First-principles data

MgCo5Ga4 in P4/mmm, (110) surface, 4.1 Å film by HSE06 (remark: doubtful: it includes the strain energy of another functional's geometry) => surface energy 0.51 J/m^2
Ta3Mo in P21/m, (010) surface, 9.2 Å film by EAM (force field) => surface energy 2.07 J/m^2
ScMoO4F in C2/m, (110) surface, 10.5 Å film by LDA (remark: doubtful: it includes the strain energy of another functional's geometry) => surface energy 0.61 J/m^2
La4Ag2O in I4/mmm, (100) surface, thickness t = 12.4 Å by PBEsol => surface energy 0.90 J/m^2
NaFeGe2O6 in C2/c, (001) surface, 10.5 Å film by r²SCAN+rVV10 (remark: not the ground state; doubtful: it includes the strain energy of another functional's geometry) => surface energy 1.40 J/m^2
CaSb in P63/mmc, (11-20) surface, 14.2 Å film by r2SCAN (remark: doubtful: the k-mesh, or the interpolation on it, may be too coarse) => surface energy 0.56 J/m^2
NbVMn2 in P4/mmm, (110) surface, thickness t = 8.3 Å by vdW-DF2 (remark: doubtful: it includes the strain energy of another functional's geometry) => surface energy 2.15 J/m^2
NbRuNiAl in F-43m, (110) surface, thickness t = 10.7 Å by HSE06 (remark: doubtful: it includes the strain energy of another functional's geometry) => surface energy 2.04 J/m^2
SrNiF4 in Cmc21, (010) surface, thickness t = 21.5 Å by HSE06 (remark: not the ground state) => surface energy 0.38 J/m^2
MoRu4Co in P-6m2, (11-20) surface, thickness t = 8.1 Å by HSE06 (remark: doubtful: it includes the strain energy of another functional's geometry) => surface energy 2.59 J/m^2
Rh4Al in I4/m, (110) surface, 12.6 Å film by PBEsol => surface energy 2.87 J/m^2
ScIrAl2 in Cmcm, (001) surface, thickness t = 3.5 Å by SevenNet-0 (machine-learned potential) => surface energy 1.62 J/m^2
Cd2Zn2Se3Te in R3m, (11-20) surface, thickness t = 4.2 Å by r2SCAN => surface energy 0.28 J/m^2
K2PtAs2 in Cmcm, (100) surface, thickness t = 6.3 Å by LDA (remark: doubtful: it includes the strain energy of another functional's geometry) => surface energy 0.26 J/m^2
MgBe2Se3 in Cc, (010) surface, thickness t = 5.8 Å by LDA (remark: doubtful: it includes the strain energy of another functional's geometry) => surface energy 0.77 J/m^2
Hf2TiNbN4 in I-4m2, (100) surface, 8.8 Å film by PBEsol => surface energy 1.60 J/m^2
RbAu2PSe4 in I222, (010) surface, thickness t = 8.0 Å by r2SCAN => surface energy 0.11 J/m^2
Ti3Ir2Zn3 in P-62m, (10-10) surface, thickness t = 12.0 Å by PBEsol => surface energy 2.40 J/m^2
NiAgCu2 in I4/mmm, (100) surface, thickness t = 9.3 Å by TM (remark: doubtful: it includes the strain energy of another functional's geometry) => surface energy 1.95 J/m^2
CoAs2O6 in P-31m, (10-11) surface, 9.1 Å film by HSE06 (remark: not the ground state) => surface energy 0.94 J/m^2
Y3Te2Se in I4/mmm, (110) surface, thickness t = 8.9 Å by HISS (remark: doubtful: it includes the strain energy of another functional's geometry) => surface energy 0.44 J/m^2
Cd4HgS4Se in Cm, (010) surface, thickness t = 8.3 Å by SOGGA (remark: doubtful: it includes the strain energy of another functional's geometry) => surface energy 0.35 J/m^2
VW2Si6 in I4/mmm, (110) surface, thickness t = 9.0 Å by vdW-DF3-opt1 (remark: doubtful: it includes the strain energy of another functional's geometry) => surface energy 2.50 J/m^2
Sc2Au3Ag in P4mm, (110) surface, 7.4 Å film by HSEsol (remark: doubtful: it includes the strain energy of another functional's geometry) => surface energy 1.35 J/m^2